Computed values

formula & symmetry & method & calculated band gap [eV] \\
\hline
AuCu2Sn3 & P-3m1 & HSE12s & 0.00 \\